{"formula": "V_N + 2F defect close to the interface of Si3N4 on the polar faces of Al0.25Ga0.75N", "case": "in Al0.25Ga0.75N, 1.4 Å from the metal-polar Al0.25Ga0.75N(0001)/Si3N4 interface (no. 1)", "xc": "HISS", "remark": "one site in one model; not checked against measurements", "total detachment energy of 2 F to free atoms at unchanged charge state +1 [eV]": 8.97, "total detachment energy of 2 F to free atoms at unchanged charge state 0 [eV]": 8.71, "total detachment energy of 2 F to free atoms at unchanged charge state -1 [eV]": 9.54, "binding energy relative to 2 free F atoms (positive if bound), Fermi level at the VBM of Al0.25Ga0.75N [eV]": 6.80, "E_b relative to 2 isolated F atoms (E_b > 0 if bound), E_F at midgap of Al0.25Ga0.75N [eV]": 8.97, "energy released on binding 2 free F atoms, E_F = E_CBM of Al0.25Ga0.75N [eV]": 9.54}
{"formula": "an O vacancy with added 2 F near the interface of monoclinic HfO2(001) on amorphous SiO2", "case": "2.0 Å into the amorphous SiO2 from interface 1", "xc": "HISS", "remark": "one site in one model; not checked against measurements", "binding energy (positive if bound) relative to 2 free F atoms (Fermi level at the VBM of monoclinic HfO2) [eV]": 2.47, "binding energy (positive if bound) relative to 2 free F atoms (Fermi level at mid-gap of monoclinic HfO2) [eV]": 8.99}
{"formula": "a regular As-As bond with added 2 F near the interface of Al2O3 on As-terminated In0.5Ga0.5As(001)", "case": "1.2 Å into the In0.5Ga0.5As from interface 1, the upper As-terminated (001) face of In0.5Ga0.5As against Al2O3", "xc": "HSE", "remark": "one site in one model; the passivant doesn't stay bonded at the defect; the defect moves or rebonds away from this site; includes a wider rearrangement of the stack; not checked against measurements", "total detachment energy of 2 F to free atoms at unchanged charge state 0 [eV]": 9.55, "binding energy relative to 2 free F atoms (positive if bound), Fermi level at the VBM of In0.5Ga0.5As [eV]": 9.55, "E_b relative to 2 isolated F atoms (E_b > 0 if bound), E_F at midgap of In0.5Ga0.5As [eV]": 9.55, "energy released on binding 2 free F atoms, E_F = E_CBM of In0.5Ga0.5As [eV]": 9.55}